DFT (r2SCAN) predicts that orthorhombic CdP2 (+2.4% (001) biaxial strain) has a lowest q = 0 optical phonon frequency ν_opt (minus sign if imaginary) of 56.88 cm^-1.
rVV10 predicts that Br4O4Sc3V (Fmm2) (under an applied pressure of 1.5 GPa) has a lowest q = 0 optical phonon frequency ν_opt (minus sign if imaginary) of 57.48 cm^-1.
DFT (r2SCAN) predicts that Mg3ZnS4 (R-3m) (on the lattice of Mg3ZnSe4) has a lowest q = 0 optical phonon frequency ν_opt (minus sign if imaginary) of -81.83 cm^-1.
DFT (r2SCAN) predicts that In3GaNAs3 (R3m) has a lowest q = 0 optical phonon frequency ν_opt (minus sign if imaginary) of -81.33 cm^-1.